Computed values

BAs [F$\bar{4}$3m], Te substituting for As at the (111) coherent twin boundary, a rotation twin, charge +1 by HSE06 on r2SCAN geometries (VASP) (remark: not checked against measurements; uncertain by about 0.005 eV from the potential step across the fault) → dopant segregation energy at the site closest to the fault plane, taken from the side of the polar fault with the lower dopant energy, negative values meaning segregation is favored -0.024 eV
GaAs [F$\bar{4}$3m], Sn_Ga at the (110) APB, after sliding sideways from the ideal structure, charge +1 by PBEsol on rescaled r2SCAN geometries (VASP) (remark: not checked against measurements) → E$_{seg}$ at the site nearest the fault plane, negative for binding -0.238 eV
B_Mo in MoSi$_{2}$(112) (tetragonal, Si-terminated, site depth 3.1 Å), B relaxes off the site by RPBE on rescaled rev-vdW-DF2 geometries (remark: the same calculation in rev-vdW-DF2 missed its lab check on pure metals; a host atom moved far off its site; metastable, as the impurity lies lower away from the site; reference state: metastable, as the impurity lies lower away from the site) → E$_{seg}$ (vs. equivalent site 5.0 Å deep, negative when this site is preferred) -1.39 eV
ZnSe [F$\bar{4}$3m], substitutional In on the Zn site at the (111) intrinsic stacking fault, charge +1 by DFT (r2SCAN) (remark: not checked against measurements) → dopant segregation energy at the site closest to the fault plane, taken from the side of the polar fault with the lower dopant energy, negative values meaning segregation is favored -0.015 eV
Cu [Fm$\bar{3}$m], H interstitial at the (111) intrinsic stacking fault by DFT (r2SCAN) (remark: not checked against measurements) → segregation energy for the most stable site in the planar fault, with negative values meaning binding -0.055 eV
Pt [Fm-3m], Ag on Pt's site at the top of the slip by 1/6[11-2] on (111) by DFT (r2SCAN) (remark: not checked against measurements) → E$_{seg}$ at the site nearest the fault plane, negative for binding -0.063 eV, change in fault energy per 1% of sites, estimated for a dilute random solid solution -4.6 mJ/m²
C in place of one Ir atom 0.8 Å below the Si-terminated IrSi(011) surface, axes b < a < c, C relaxes off the site by RPBE on rescaled rev-vdW-DF2 geometries (remark: the same calculation in rev-vdW-DF2 missed its lab check on pure metals; reference state: a whole plane shifted sideways, so it may depend on the slab's size) → E$_{seg}$ (vs. equivalent site 3.5 Å deep, negative when this site is preferred) -0.17 eV
Ru [Fm$\bar{3}$m], Ge substituting for Ru at the (111) coherent twin boundary by PBEsol on r2SCAN geometries (remark: not checked against measurements; the reference site may not be converged) → E$_{seg}$ at the site nearest the fault plane, negative for binding 0.147 eV, E$_{seg}$ at the most stable site near the fault, negative for binding -0.035 eV
GaN [P6$_{3}$mc], Cu_i at the I2 fault lying in the (0001) plane, charge +1 by PBEsol on r2SCAN geometries (remark: not checked against measurements) → minimum segregation energy over sites in the planar fault, for the side of the polar fault on which the defect has the lower energy, negative if bound to the fault -0.072 eV
TiSi2 [Fddd], As on Si's site at the stacking fault on (001), with a shift of 1/4[110], axes b < a < c by DFT (r2SCAN) (remark: not checked against measurements) → E$_{seg}$ at the site nearest the fault plane, negative for binding -0.089 eV
one boron atom incorporated on the tantalum sublattice of TaSi$_{2}$ at 1.2 Å below the silicon-terminated (10$\bar{1}$2) face, B relaxes off the site by rev-vdW-DF2 (remark: this method missed its lab check on pure metals; metastable, as the impurity lies over 1 eV lower away from the site; reference state: metastable, as the impurity lies lower away from the site) → E$_{seg}$ (vs. equivalent site 4.2 Å deep, negative when this site is preferred) -1.33 eV
Mo [Im$\bar{3}$m], Be substituting for Mo at the (112) coherent twin boundary by DFT (r2SCAN) (remark: not checked against measurements; the reference site may not be converged) → E$_{seg}$ at the site nearest the fault plane, negative for binding 0.123 eV, E$_{seg}$ at the most stable site near the fault, negative for binding -0.196 eV
W [Im-3m], Hf on W's site at the top of the slip by 1/2[11-1] on (112) by RPBE on r2SCAN geometries (remark: not checked against measurements) → E$_{seg}$ at the site nearest the fault plane, negative for binding -0.187 eV
InSb [F$\bar{4}$3m], substitutional Tl on the In site at the (111) intrinsic stacking fault, charge 0 by r2SCAN (VASP) (remark: not checked against measurements) → E$_{seg}$ at the site nearest the fault plane, negative for binding 0.001 eV, E$_{seg}$ at the most stable site near the fault, negative for binding -0.004 eV
AlP [F$\bar{4}$3m], substitutional Sc on the Al site at the (111) intrinsic stacking fault, charge 0 by HSE06 on r2SCAN geometries (VASP) (remark: not checked against measurements) → E$_{seg}$ at the site nearest the fault plane, negative for binding -0.079 eV
Co/Si-terminated CoSi(100) with one Co atom 0.1 Å below the surface replaced by Ge by rev-vdW-DF2 (remark: this method missed its lab check on pure metals) → E$_{seg}$ (vs. equivalent site 4.3 Å deep, negative when this site is preferred) -3.16 eV
Au [Fm$\bar{3}$m], substitutional Ta on the Au site at the maximum of the generalized stacking fault energy (GSFE) curve for 1/6[11$\bar{2}$] slip on the (111) plane by RPBE on r2SCAN geometries (remark: not checked against measurements) → E$_{seg}$ at the site nearest the fault plane, negative for binding 0.114 eV, E$_{seg}$ at the most stable site near the fault, negative for binding 0.008 eV
SiC [P6$_{3}$mc], one N atom replacing one Si atom at the (3,1)-type single Shockley SF on (0001), 4H polytype, Zhdanov numbers counted towards the Si face, charge +1 by HSE06 on r2SCAN geometries (VASP) (remark: not checked against measurements; uncertain by about 0.005 eV from the potential step across the fault) → energy change on moving the guest from a bulk cubic site on its lower-energy side of the polar fault to the site nearest the fault plane (negative if bound) 0.074 eV, energy change on moving the guest from a bulk cubic site on its lower-energy side of the polar fault to the lowest-energy site near the fault (negative if bound) -0.013 eV
GaP [F$\bar{4}$3m], As_P at the (110) APB, after sliding sideways from the ideal structure, charge 0 by HSE06 on r2SCAN geometries (VASP) (remark: not checked against measurements; the reference site may not be converged) → E$_{seg}$ at the site nearest the fault plane, negative for binding 0.023 eV, E$_{seg}$ at the most stable site near the fault, negative for binding -0.008 eV
RuAl [Pm$\bar{3}$m], Al-site Si at the (110) generalized stacking fault, at the energy maximum along the [001] slip path, by RPBE on r2SCAN geometries (remark: not checked against measurements; the straight path's top, though a path that relaxes sideways is lower) → E$_{seg}$ at the site nearest the fault plane, negative for binding -0.238 eV
CdTe [F$\bar{4}$3m], N substituting for Te at the (111) coherent twin boundary, a rotation twin, charge -1 by HSE06 on r2SCAN geometries (remark: not checked against measurements) → dopant segregation energy at the site closest to the fault plane, taken from the side of the polar fault with the lower dopant energy, negative values meaning segregation is favored 0.012 eV, minimum segregation energy over sites near the planar fault, for the side of the polar fault on which the defect has the lower energy, negative if bound to the fault 0.009 eV
Nb [Im$\bar{3}$m], Ge substituting for Nb at the (112) coherent twin boundary, after sliding sideways from the ideal structure by RPBE on r2SCAN geometries (remark: not checked against measurements; the reference site may not be converged) → E$_{seg}$ at the site nearest the fault plane, negative for binding -0.119 eV
Ta [Im$\bar{3}$m], substitutional Be on the Ta site at the maximum of the generalized stacking fault energy (GSFE) curve for 1/2[1$\bar{1}$1] slip on the (110) plane by DFT (r2SCAN) (remark: not checked against measurements) → E$_{seg}$ at the site nearest the fault plane, negative for binding -0.262 eV, change in fault energy per 1% of sites, estimated for a dilute random solid solution -10.9 mJ/m²
ZnO [P63mc], Cd on Zn's site at the inversion domain boundary of the type IDB* on (10-10), charge 0 by DFT (r2SCAN) (remark: not checked against measurements) → E$_{seg}$ at the site nearest the fault plane, negative for binding -0.032 eV
Ir [Fm$\bar{3}$m], substitutional Si on the Ir site at the maximum of the generalized stacking fault energy (GSFE) curve for 1/6[11$\bar{2}$] slip on the (111) plane by RPBE on r2SCAN geometries (remark: not checked against measurements) → E$_{seg}$ at the site nearest the fault plane, negative for binding -0.189 eV
RhAl [Pm$\bar{3}$m], Sc_Al at the (110) APB, with a shift of 1/2[1-11], after sliding sideways from the ideal structure by DFT (r2SCAN) (remark: not checked against measurements) → E$_{seg}$ at the site nearest the fault plane, negative for binding -0.075 eV
InP [F$\bar{4}$3m], interstitial hydrogen atom at a (110)-oriented antiphase boundary, after sliding sideways from the ideal structure, charge +1 by HSE06 on r2SCAN geometries (remark: not checked against measurements) → segregation energy for the most stable site in the planar fault, with negative values meaning binding -0.420 eV
Ge [P63/mmc], Te on Ge's site at the I3 (T2) stacking fault on (0001), charge 0 by PBEsol on rescaled r2SCAN geometries (VASP) (remark: not checked against measurements; the charge may not stay on the guest; a lower structure may be missing) → E$_{seg}$ at the site nearest the fault plane, negative for binding 0.084 eV, E$_{seg}$ at the most stable site near the fault, negative for binding 0.064 eV
C [Fd$\bar{3}$m], substitutional In on the C site at the (111) intrinsic stacking fault, charge -1 by HSE06 on r2SCAN geometries (VASP) (remark: not checked against measurements) → E$_{seg}$ at the site nearest the fault plane, negative for binding -0.974 eV
Al [Fm$\bar{3}$m], substitutional Os on the Al site at the (111) intrinsic stacking fault by PBEsol on rescaled r2SCAN geometries (VASP) (remark: not checked against measurements; the reference site may not be converged) → E$_{seg}$ at the site nearest the fault plane, negative for binding 0.109 eV, E$_{seg}$ at the most stable site near the fault, negative for binding -0.095 eV
InAs [F-43m], Se on As's site at the antiphase boundary on (110), after sliding sideways from the ideal structure, charge +1 by PBEsol on r2SCAN geometries (remark: not checked against measurements) → E$_{seg}$ at the site nearest the fault plane, negative for binding 0.414 eV, E$_{seg}$ at the most stable site near the fault, negative for binding -0.040 eV
InN [P6$_{3}$mc], vacant nitrogen site at the (10$\bar{1}$0) IDB* boundary between domains of opposite polarity, charge +1 by DFT (r2SCAN) (remark: not checked against measurements) → E$_{seg}$ at the site nearest the fault plane, negative for binding -0.230 eV